DFT results

A potassium atom occupying a germanium lattice site in zinc-blende GeSi was studied in r2SCAN meta-GGA (remark: this charge state isn't settled), where its Bader charge of the K atom in charge state -2 equals 0.65 e.

P-doped Ge (Fd-3m, 8.1×10²⁰ cm⁻³, 1.85 at.% substitutional P) (non-SOC calculation, ordered array of neutral impurities, host at its undoped r2SCAN lattice constants, conduction band edge defined at L) was studied in HSE06 on r2SCAN geometries (remark: not checked against measurements; the sampled k-points may miss some valleys), where its penetration of the Fermi level into the conduction band of the impurity-free host with as many electrons in a uniform positive background equals 0.435 eV.

an unsupported ultrathin film of rutile-phase GeO2 (P42/mnm) consisting of 3 cation planes parallel to (110) (uncovered surfaces) was studied in PBEsol on r2SCAN+rVV10 geometries (remark: not checked against measurements), where its E_surf (mean of both faces) equals 1.11 J m-2, its E − E_bulk(rutile, P42/mnm) equals 414.4 meV per cation and its magnitude of the vacuum-level offset between the two faces equals 0.00 eV.

A Ta atom (bonded to 5 Cl, and to 2 Si and 2 Ti of the surface) of intact adsorbed TaCl5 on bare C54-TiSi2(001) (coverage 0.64 per nm²) was studied in RPBE ΔSCF on r2SCAN+rVV10 geometries (remark: its lab check passed, but had no case like this; the thin slab distorts; the surface is metastable, as it has a lower form; its calibration, in a metal, may not carry over; at best metastable, as a reacted form is lower; less sure for a transition metal in a compound), where its binding energy of the Ta 4f7/2 photoemission line (zero at the Fermi level, calibrated using one measured line) equals 23.49 eV.

An argon interstitial defect in cubic Y2O3 (Ia-3, no. 206) was studied in r2SCAN with HSE06 band edges (remark: the carriers may be the host's own; a lower state may be missing; a further charge may be stable), where its lowest stable charge state equals 0.00 e.

Within RPBE//rev-vdW-DF2, the cyclo[CH(O)CHCHCHCHCH] surface species on rhodium (111) (remark: the same calculation in rev-vdW-DF2 missed its lab check) is found to have a formation energy E_f with respect to gaseous H2O, CH4 and H2 of 7.92 eV.

the gas-phase dissociative ionization e⁻ + EtCOOH → C2H5⁺ + HOCO + 2 e⁻ (parent molecule: propionic acid) was studied in B2GP-PLYP-D3(BJ)//ωB97X-D3(BJ) (remark: this method's mean absolute error is over its lab check's limit), where its thermochemical threshold at 0 K equals 12.01 eV.

Within r2SCAN+rVV10 + transition-state theory with a kT/h prefactor, an unsaturated bond on a Si atom bonded to three O atoms, close to the interface of SiO2 on Si0.75Ge0.25(001) strained to match Si (3.6 Å into the amorphous SiO2 from interface 2, total charge 0, reaction: Si-Cl + H2O → Si-OH + HCl) (remark: one path at one site in one model; not checked against measurements) is found to have a log10 of the ZPE-corrected reverse rate constant in s⁻¹ at 125 °C of -4.8 and a log10 of the ZPE-corrected reverse rate constant in s⁻¹ at 400 °C of 2.7.